Calculated properties

Crystal, Symmetry, Method, Bulk modulus B0 [GPa]
Hg₄SeS₃, Pmm2, Stillinger-Weber (force field), 64
In₃GaN₂As₂, Cmm2, MACE-MPA-0 (machine-learned potential), 77
Al₄As₃P, P-43m, PET-OMat-S (machine-learned potential), 71
CdHgZr₂S₆, R32, PET-MAD-S 1.6 (machine-learned potential), 89
Pt₃Au₂Ag, Amm2, PET-OMAD-S (machine-learned potential), 213
Lu2GeSiO7, Cm, MACE-MPA-0 (machine-learned potential), 148
Cd4Zn2SeSTe4, C2, LDA, 54
FeIrCo₁₂, R-3, SevenNet-l3i5 (machine-learned potential), 140
InGa3Se3S, P3m1, SevenNet-0+D3(BJ) (machine-learned potential), 30
Hf₂N₂ClBr, R3m, PBE+D3(BJ), 56
Cd4ZnTe5, Imm2, MACE-MPA-0 (machine-learned potential), 36
CsAlS2, Fd-3m, PBE, 38